Relaxed structures from a DFT study of the reaction O-H* + O-Ti(C5Me5)(OMe)2* → (O)2Ti(C5Me5)(OMe)* + MeOH (later ligand exchange; following O-H* + Ti(C5Me5)(OMe)3 → O-Ti(C5Me5)(OMe)2* + MeOH; the grafted Ti is bonded to one O of the surface) on hydroxylated anatase TiO2(001), with 4.7 terminal OH per nm²

They can include metastable forms and reference structures, such as a clean host or a free molecule. Learned potentials proposed many of the starting structures, and made any amorphous part.

A slab (C11H28O79Ti37), relaxed in r2SCAN+rVV10 with the first 63 atoms held:
155
Lattice="11.3252 0 0 0 11.3252 0 0 0 30" pbc="T T F"
H 8.209 0.358 6
H 1.219 0.565 6.51
H 5.074 3.08 6.616
O 7.602 0.597 6.709
H 11.316 2.146 6.725
O 0.296 0.587 6.818
O 3.492 0.589 6.821
H 3.692 1.567 6.768
H 7.426 2.144 6.76
O 11.254 3.138 6.788
O 4.137 3.077 6.883
O 7.269 3.125 6.881
O 0.017 5.879 7.621
O 3.733 5.895 7.627
O 7.56 5.909 7.598
O 11.28 9.149 7.622
O 3.805 9.166 7.598
O 7.571 9.197 7.658
Ti 11.31 4.165 8.206
Ti 3.755 10.856 8.22
Ti 7.536 10.867 8.233
Ti 3.772 4.221 8.28
Ti 7.527 4.213 8.252
Ti 11.322 10.812 8.269
Ti -0.001 7.499 8.414
Ti 3.772 7.538 8.405
Ti 7.549 7.511 8.417
O 9.453 11.131 8.65
O 5.666 11.151 8.643
O 1.91 3.917 8.657
O 9.411 4.004 8.693
O 5.644 4.198 8.778
O 5.663 7.532 8.775
O 9.434 7.519 8.785
O 1.884 7.566 8.78
O 1.871 10.9 8.752
O 3.765 3.738 10.233
O 7.541 3.722 10.218
O 11.323 3.737 10.187
O 7.551 11.246 10.197
O 11.315 11.25 10.237
O 3.781 11.277 10.204
O 3.774 7.502 10.328
O 7.546 7.479 10.333
O 11.324 7.494 10.337
Ti 1.874 3.714 10.639
Ti 9.431 3.734 10.633
Ti 5.655 11.305 10.639
Ti 9.438 11.298 10.65
Ti 5.659 3.75 10.664
Ti 1.887 7.501 10.727
Ti 5.658 7.518 10.728
Ti 9.437 7.51 10.728
Ti 1.89 11.271 10.658
O 1.876 1.839 11.058
O 5.665 1.846 11.06
O 9.434 1.844 11.06
O 1.883 5.615 11.093
O 5.657 5.632 11.125
O 9.435 5.617 11.103
O 1.894 9.389 11.119
O 5.66 9.404 11.093
O 9.427 9.398 11.096
O 1.885 7.52 12.648
O 5.654 11.296 12.622
O 9.443 11.286 12.624
O 1.871 3.727 12.679
O 5.678 3.728 12.692
O 9.423 3.725 12.68
O 5.665 7.518 12.697
O 9.422 7.496 12.701
O 1.888 11.289 12.65
Ti 1.888 9.415 13.04
Ti 5.656 9.417 13.031
Ti 9.436 9.405 13.029
Ti 5.676 1.842 13.102
Ti 9.434 1.844 13.088
Ti 1.883 1.856 13.1
Ti 1.893 5.621 13.077
Ti 5.676 5.595 13.123
Ti 9.402 5.58 13.142
O 0 9.388 13.435
O 3.771 9.419 13.441
O 7.548 9.426 13.416
O 3.775 1.844 13.537
O 7.559 1.827 13.519
O 11.32 1.825 13.522
O 3.776 5.61 13.51
O 7.541 5.614 13.608
O 11.304 5.602 13.551
O 1.899 6.219 14.912
O 5.688 1.543 15.035
O 9.444 1.535 15.031
O 1.883 9.387 15.001
O 5.667 9.441 14.976
O 9.432 9.403 14.973
O 1.864 1.607 15.052
O 5.622 5.825 15.108
O 9.431 5.726 15.17
Ti 7.548 9.384 15.334
Ti 3.748 6.167 15.448
Ti 3.774 9.445 15.369
Ti 11.322 9.371 15.356
Ti 3.78 1.426 15.498
Ti 7.56 1.356 15.512
Ti 11.319 1.37 15.492
Ti 0.019 6.068 15.464
Ti 7.512 6.016 15.638
O 7.552 7.736 16.12
O 11.314 11.022 16.138
O 11.259 7.742 16.164
O 3.836 7.817 16.173
O 7.566 10.999 16.165
O 3.767 11.066 16.178
O 0.593 4.923 16.727
O 3.814 2.555 16.839
H 3.673 3.55 16.844
H 0.411 3.935 16.775
O 3.292 5.026 16.796
O 11.253 2.493 16.926
H 2.305 4.989 16.913
O 7.648 2.382 16.956
O 7.287 5.156 17.196
H 10.501 2.847 17.451
H 9.863 6.112 18.02
H 5.956 0.713 18.137
Ti 7.769 3.695 18.222
O 9.571 4.084 18.315
H 4.503 1.459 18.783
C 10.014 5.348 18.788
H 4.641 5.16 18.945
C 5.514 1.155 19.034
H 11.075 5.302 19.033
H 8.215 0.316 19.065
H 3.916 3.563 19.057
C 4.597 4.253 19.549
C 6.326 2.289 19.557
H 9.451 5.648 19.675
H 5.467 0.362 19.787
C 5.939 3.641 19.757
C 8.477 0.902 19.948
H 9.545 1.123 19.902
C 7.659 2.148 20.03
H 6.718 6.418 20.005
C 7.027 4.322 20.391
H 4.162 4.528 20.516
C 8.074 3.385 20.592
H 10.224 3.366 20.67
H 8.315 0.264 20.824
C 6.964 5.748 20.832
C 9.365 3.581 21.31
H 7.904 6.084 21.268
H 6.185 5.878 21.59
H 9.475 4.595 21.692
H 9.418 2.9 22.164

A slab (C11H28O79Ti37), relaxed in r2SCAN+rVV10 with the first 63 atoms held:
155
Lattice="11.3252 0 0 0 11.3252 0 0 0 30" pbc="T T F"
H 8.209 0.358 6
H 1.219 0.565 6.51
H 5.074 3.08 6.616
O 7.602 0.597 6.709
H 11.316 2.146 6.725
O 0.296 0.587 6.818
O 3.492 0.589 6.821
H 3.692 1.567 6.768
H 7.426 2.144 6.76
O 11.254 3.138 6.788
O 4.137 3.077 6.883
O 7.269 3.125 6.881
O 0.017 5.879 7.621
O 3.733 5.895 7.627
O 7.56 5.909 7.598
O 11.28 9.149 7.622
O 3.805 9.166 7.598
O 7.571 9.197 7.658
Ti 11.31 4.165 8.206
Ti 3.755 10.856 8.22
Ti 7.536 10.867 8.233
Ti 3.772 4.221 8.28
Ti 7.527 4.213 8.252
Ti 11.322 10.812 8.269
Ti -0.001 7.499 8.414
Ti 3.772 7.538 8.405
Ti 7.549 7.511 8.417
O 9.453 11.131 8.65
O 5.666 11.151 8.643
O 1.91 3.917 8.657
O 9.411 4.004 8.693
O 5.644 4.198 8.778
O 5.663 7.532 8.775
O 9.434 7.519 8.785
O 1.884 7.566 8.78
O 1.871 10.9 8.752
O 3.765 3.738 10.233
O 7.541 3.722 10.218
O 11.323 3.737 10.187
O 7.551 11.246 10.197
O 11.315 11.25 10.237
O 3.781 11.277 10.204
O 3.774 7.502 10.328
O 7.546 7.479 10.333
O 11.324 7.494 10.337
Ti 1.874 3.714 10.639
Ti 9.431 3.734 10.633
Ti 5.655 11.305 10.639
Ti 9.438 11.298 10.65
Ti 5.659 3.75 10.664
Ti 1.887 7.501 10.727
Ti 5.658 7.518 10.728
Ti 9.437 7.51 10.728
Ti 1.89 11.271 10.658
O 1.876 1.839 11.058
O 5.665 1.846 11.06
O 9.434 1.844 11.06
O 1.883 5.615 11.093
O 5.657 5.632 11.125
O 9.435 5.617 11.103
O 1.894 9.389 11.119
O 5.66 9.404 11.093
O 9.427 9.398 11.096
O 1.904 11.285 12.634
O 5.642 11.292 12.61
O 9.432 11.295 12.626
O 1.89 3.731 12.673
O 5.648 3.737 12.689
O 9.428 3.737 12.686
O 1.867 7.498 12.699
O 5.675 7.516 12.703
O 9.424 7.518 12.676
Ti 1.883 9.406 13.036
Ti 5.655 9.417 13.027
Ti 9.43 9.418 13.028
Ti 1.902 1.837 13.095
Ti 5.651 1.837 13.091
Ti 9.436 1.859 13.095
Ti 1.865 5.584 13.122
Ti 5.663 5.59 13.125
Ti 9.427 5.608 13.114
O 3.772 9.422 13.421
O 7.546 9.468 13.425
O 11.318 9.46 13.423
O 0.003 1.855 13.516
O 3.775 1.873 13.524
O 7.543 1.855 13.513
O 7.528 5.621 13.581
O 11.32 5.621 13.554
O 3.771 5.67 13.574
O 5.656 1.447 14.988
O 1.896 1.483 15.002
O 9.435 1.556 15.016
O 9.431 5.975 15.029
O 9.432 9.339 14.986
O 1.887 9.415 14.979
O 5.655 9.421 14.973
O 1.867 5.736 15.127
O 5.651 5.682 15.175
Ti 0 9.43 15.339
Ti 3.772 9.396 15.342
Ti 7.543 9.414 15.34
Ti 0.007 1.411 15.469
Ti 3.779 1.358 15.506
Ti 7.538 1.392 15.467
Ti 3.781 6.025 15.528
Ti 11.314 6.08 15.546
Ti 7.546 6.047 15.569
O 3.766 7.711 16.091
O 7.446 7.742 16.101
O 0.079 7.766 16.11
O 3.768 10.988 16.179
O 7.577 11.021 16.162
O 11.296 11.04 16.16
O 7.473 2.545 16.791
O 0.069 2.583 16.779
O 3.827 2.428 16.889
H 7.607 3.521 16.925
H 11.253 3.561 16.895
H 3.851 3.42 16.996
O 3.645 4.987 17.075
O 7.947 5.082 17.067
O 10.977 5.122 17.064
H 2.773 5.011 17.488
H 9.595 9.234 17.752
Ti 9.453 5.473 18.168
O 9.413 7.243 18.165
H 8.903 1.766 18.409
C 9.202 8.57 18.528
H 8.132 8.766 18.643
H 10.591 1.73 18.912
H 0.942 3.256 18.972
C 9.59 2.023 19.215
H 6.888 2.755 19.198
H 6.296 4.41 19.196
H 9.713 8.806 19.466
C 9.523 3.47 19.576
H 1.362 4.844 19.631
C 6.932 3.702 19.732
C 0.75 3.953 19.788
C 8.334 4.198 19.855
C 10.629 4.308 19.891
H 6.969 6.701 20.043
H 9.307 1.428 20.091
H 0.288 7.075 20.099
C 8.703 5.471 20.373
C 10.125 5.537 20.402
H 1.1 3.483 20.713
H 6.496 3.557 20.725
C 7.727 6.514 20.807
C 10.975 6.666 20.887
H 8.214 7.462 21.032
H 10.371 7.481 21.281
H 7.197 6.189 21.708
H 0.308 6.326 21.691

A slab (C11H28O79Ti37), relaxed in r2SCAN+rVV10 with the first 63 atoms held:
155
Lattice="11.3252 0 0 0 11.3252 0 0 0 30" pbc="T T F"
H 8.209 0.358 6
H 1.219 0.565 6.51
H 5.074 3.08 6.616
O 7.602 0.597 6.709
H 11.316 2.146 6.725
O 0.296 0.587 6.818
O 3.492 0.589 6.821
H 3.692 1.567 6.768
H 7.426 2.144 6.76
O 11.254 3.138 6.788
O 4.137 3.077 6.883
O 7.269 3.125 6.881
O 0.017 5.879 7.621
O 3.733 5.895 7.627
O 7.56 5.909 7.598
O 11.28 9.149 7.622
O 3.805 9.166 7.598
O 7.571 9.197 7.658
Ti 11.31 4.165 8.206
Ti 3.755 10.856 8.22
Ti 7.536 10.867 8.233
Ti 3.772 4.221 8.28
Ti 7.527 4.213 8.252
Ti 11.322 10.812 8.269
Ti -0.001 7.499 8.414
Ti 3.772 7.538 8.405
Ti 7.549 7.511 8.417
O 9.453 11.131 8.65
O 5.666 11.151 8.643
O 1.91 3.917 8.657
O 9.411 4.004 8.693
O 5.644 4.198 8.778
O 5.663 7.532 8.775
O 9.434 7.519 8.785
O 1.884 7.566 8.78
O 1.871 10.9 8.752
O 3.765 3.738 10.233
O 7.541 3.722 10.218
O 11.323 3.737 10.187
O 7.551 11.246 10.197
O 11.315 11.25 10.237
O 3.781 11.277 10.204
O 3.774 7.502 10.328
O 7.546 7.479 10.333
O 11.324 7.494 10.337
Ti 1.874 3.714 10.639
Ti 9.431 3.734 10.633
Ti 5.655 11.305 10.639
Ti 9.438 11.298 10.65
Ti 5.659 3.75 10.664
Ti 1.887 7.501 10.727
Ti 5.658 7.518 10.728
Ti 9.437 7.51 10.728
Ti 1.89 11.271 10.658
O 1.876 1.839 11.058
O 5.665 1.846 11.06
O 9.434 1.844 11.06
O 1.883 5.615 11.093
O 5.657 5.632 11.125
O 9.435 5.617 11.103
O 1.894 9.389 11.119
O 5.66 9.404 11.093
O 9.427 9.398 11.096
O 1.89 11.287 12.638
O 5.666 11.288 12.613
O 9.397 11.297 12.639
O 1.88 3.725 12.678
O 5.671 3.73 12.689
O 9.419 3.729 12.682
O 1.887 7.515 12.669
O 5.663 7.512 12.701
O 9.453 7.51 12.685
Ti 1.886 9.411 13.04
Ti 5.659 9.411 13.031
Ti 9.434 9.415 13.029
Ti 1.879 1.846 13.088
Ti 5.656 1.833 13.09
Ti 9.379 1.86 13.115
Ti 1.89 5.608 13.091
Ti 5.687 5.587 13.124
Ti 9.462 5.597 13.119
O 3.773 9.432 13.437
O 7.546 9.398 13.423
O 11.322 9.444 13.431
O 11.284 1.826 13.512
O 3.762 1.852 13.515
O 0.017 5.604 13.538
O 3.804 5.625 13.541
O 7.523 1.857 13.555
O 7.56 5.629 13.582
O 5.64 1.433 14.997
O 1.861 1.518 15.003
O 1.913 6.064 14.976
O 1.882 9.389 14.996
O 5.666 9.414 14.98
O 9.43 9.38 14.974
O 9.381 1.64 15.104
O 9.485 5.875 15.07
O 5.667 5.721 15.163
Ti 7.548 9.358 15.341
Ti 11.301 1.411 15.441
Ti 3.773 9.402 15.361
Ti 11.319 9.434 15.356
Ti 3.753 1.356 15.482
Ti 0.044 6.14 15.519
Ti 3.794 6.082 15.481
Ti 7.474 1.36 15.578
Ti 7.598 6.002 15.557
O 3.838 7.745 16.139
O 7.54 7.71 16.136
O 11.307 7.813 16.177
O 3.753 10.999 16.19
O 7.576 10.986 16.158
O 11.27 11.067 16.151
O 0.079 2.647 16.749
O 3.777 2.472 16.822
H 3.634 3.461 16.885
H 0.339 4.134 16.878
O 3.337 4.98 16.903
O 7.847 4.936 16.973
O 0.356 5.138 16.965
O 7.156 2.267 17.092
H 2.383 5.046 17.114
H 10.591 2.728 17.36
Ti 7.839 3.57 18.191
H 6.323 6.788 18.234
H 8.895 0.726 18.436
O 9.51 2.712 18.364
H 4.846 5.839 18.423
H 10.643 1.01 18.588
C 9.656 1.388 18.865
C 5.737 6.192 18.936
H 8.435 7.001 19.009
H 4.67 2.247 19.117
H 4.06 3.892 19.06
C 6.529 5.069 19.509
C 4.695 3.212 19.623
H 9.799 6.047 19.585
H 5.414 6.867 19.735
C 6.078 3.745 19.768
C 8.773 6.346 19.812
H 9.569 1.377 19.952
C 7.873 5.164 19.959
H 6.811 0.922 20.125
C 7.137 3.036 20.415
H 10.367 3.639 20.506
H 4.249 3.08 20.615
C 8.235 3.923 20.556
H 8.802 6.936 20.735
C 6.998 1.641 20.928
C 9.544 3.676 21.225
H 7.885 1.314 21.469
H 6.147 1.575 21.612
H 9.543 2.743 21.787
H 9.76 4.485 21.926
